TaFePtPd [I-4m2], -2% biaxial strain in the (001) plane by r2SCAN meta-GGA → volume 14.5 Å³ per atom
Ti₂VSi₃ [Amm2], at p = 8 GPa by HISS → volume 13.0 Å³ per atom
BaCu₂SiSe₂Te₂ [C2] by r²SCAN+D3(BJ)-ATM → volume 27.0 Å³ per atom
Ga₂AlP₂As [I-4m2], biaxially strained by -1.5% in the (001) plane by r²SCAN-L → volume 20.8 Å³ per atom